Simulation summary

AlCl3 adsorbed on amorphous InGaZnO4 with 6.9 OH per nm², coverage 0.86 per nm², intact / r2SCAN+rVV10 (remark: one small patch, and a learned potential made the glass; the surface is metastable, as it has a lower form; a bond of the surface opens) / shortest Cl-Ga bond length between adsorbate and surface 2.58 angstrom / shortest Al-O bond length between adsorbate and surface 1.74 angstrom / closest H···Cl hydrogen-bonding contact, surface O-H as donor 2.12 angstrom / largest Δr(Al–Cl) upon adsorption 0.142 angstrom
TiCl4 adsorbed on GaN(0001), with OH on three in four of the top Ga atoms and H2O on the rest, coverage 0.95 per nm², intact / r2SCAN+rVV10 (remark: partly dissociated, with a bond stretched by over 18%; the slab has an unscreened polarization field; the surface is metastable, as it has a lower form; a bond of the surface opens) / shortest Cl-Ga bond length between adsorbate and surface 2.25 angstrom / shortest Ti-O bond length between adsorbate and surface 1.77 angstrom / closest H···Cl hydrogen-bonding contact, surface O-H as donor 2.03 angstrom / largest Δr(Ti–Cl) upon adsorption 0.572 angstrom
adsorbed BCl3 on a bare β-Ga2O3 (010) surface, coverage 0.73 per nm², intact / r2SCAN+rVV10 (remark: the surface is metastable, as it has a lower form; at best metastable, as a reacted form is lower in r2SCAN+rVV10) / shortest Cl-Ga bond length between adsorbate and surface 2.37 angstrom / shortest B-O bond length between adsorbate and surface 1.40 angstrom / largest Δr(B–Cl) upon adsorption 0.253 angstrom